First-principles data

According to r²SCAN, a neutral missing N atom (v(N)) in AlBN2 [P-4m2] (under -1.2% of biaxial strain in the (001) plane, 64-atom cell) has a theoretical widest gap near the Fermi level of 2.032 eV and a theoretical gap between filled and empty levels of 0.885 eV. According to PBE+D3(BJ), a (001)-oriented BaSeS3 surface [P21/m] (6.8 Å film) has an ionization energy of 4.70 eV. At the PBE+D3(BJ) level, HfNbS4 [P2/m] shows a density of states within about 0.2 eV of the Fermi level of 0.391 states/eV per atom. According to revTPSS, a (001) film of MgO (about 8 Å thick) has an ionization energy of 5.20 eV.